Calculations on In2Ir (space group C2/m) (+4.5% biaxial strain in the (001) plane, other dimensions held) with PBEsol yield a lowest optical phonon frequency at Γ (imaginary shown as negative) of 74.67 cm⁻¹.

Calculations on Hf2Se3Te (space group P3m1) (-0.75% uniaxial strain along [1-100]) with rVV10 yield a lowest optical phonon frequency at Γ (imaginary shown as negative) of 20.56 cm⁻¹.

Calculations on TiCo7 (space group Fm-3m) with r2SCAN (remark: doubtful) yield a lowest optical phonon frequency at Γ (imaginary shown as negative) of 133.1 cm⁻¹.

With PBEsol, we obtain for Y2AsTe (space group R-3m) a lowest optical phonon frequency at Γ (imaginary shown as negative) of 123.9 cm⁻¹, a basal-plane resistivity due to electron-phonon scattering at 300 K of 18.61 micro-ohm cm, a phonon-limited resistivity along the c axis at 300 K of 34.60 micro-ohm cm, an electron-phonon mass enhancement parameter λ of 0.279 and an electronic mean free path ℓ at 300 K of 9.169 nm.

With r2SCAN, we obtain for ScInN2 (space group Pmmn) (at 2 GPa) a lowest optical phonon frequency at Γ (imaginary shown as negative) of 119.5 cm⁻¹, an average lattice thermal conductivity at 300 K of 14.36 W m⁻¹ K⁻¹ and a direction-averaged lattice contribution to the thermal conductivity at 300 K with every element isotopically pure of 14.37 W m⁻¹ K⁻¹.

Calculations on Ge3Si2C (space group I-4m2) with GFN1-xTB (tight binding) yield a lowest optical phonon frequency at Γ (imaginary shown as negative) of 63.22 cm⁻¹.

With rev-vdW-DF2, we obtain for AgLi4NI2 (space group Immm) a lowest optical phonon frequency at Γ (imaginary shown as negative) of 53.08 cm⁻¹.

With PBEsol, we obtain for NbLu2KO6 (space group C2/m) a lowest optical phonon frequency at Γ (imaginary shown as negative) of 58.02 cm⁻¹, an average ε∞ of 4.261 and a zero-frequency electronic refractive index (directional average) of 2.064.